First-principles data

r2SCAN+rVV10 run on InLuTe in P4/nmm (remark: the magnetic order is undecided) finished: maximum local magnetic moment = 0.05 μB, spontaneous magnetization = 0.03 T, magnitude of the spin polarization at the Fermi level = 10 %
HSE06 hybrid DFT run on LaFrO₂ in I-42d finished: mean atomic volume = 27.4 Å³/atom
r2SCAN meta-GGA run on Mo₂ZnLi₂N₄ in R3m finished: heat of formation = -0.62 eV/atom
r2SCAN+rVV10 run on mercuric chloride in R-3m finished: heat of formation = -0.82 eV/atom [experiment: HgCl2 (orthorhombic, Pnma): formation enthalpy = -224.3 kJ/mol, or -0.7749 eV/atom]